Simulation summary

[r²SCAN+U] Mg2Mn3O8(10-10) [P6_3mc]: ionization potential = 6.60 eV
[r2SCAN meta-GGA] Ruddlesden-Popper O4Sr2Zr(001): ionization potential = 4.44 eV
[r2SCAN meta-GGA] FGaO(010) [Cmmm]: ionization potential = 8.01 eV
[r2SCAN meta-GGA] CaF2 [Pnma], (011) surface: ionization potential = 8.36 eV [observed: CaF2 (Fm-3m): ionisation energy = 11.96 eV (printed as work function, counted from valence band top)]
[r²SCAN+rVV10] BiCsS4Si(100) [P2_1/c]: ionization potential = 4.05 eV
[r2SCAN meta-GGA] MgHgTe2 [I-42d], (110) surface: ionization potential = 5.61 eV
[r²SCAN+rVV10] BeNa6O4(10-10) [P6_3mc]: ionization potential = 2.62 eV
[r2SCAN meta-GGA] barium hexagallate (BaGa12O19) [P6_3mc], (10-10) facet: ionization potential = 4.89 eV